Calculated properties

hydroxylated monoclinic ZrO2(-111), with 4.5 bridging OH per nm², after replacing 4.5 OH per nm² by Cl, surface unit cell of 1.33 nm² | r2SCAN+rVV10 (remark: from a provisional projection) | mean Cl-Zr ICOHP for added Cl bonded to 2 Zr -2.79 eV | ICOBI bond index of the Cl–Zr bonds, averaged over added Cl with Zr coordination number 2 0.45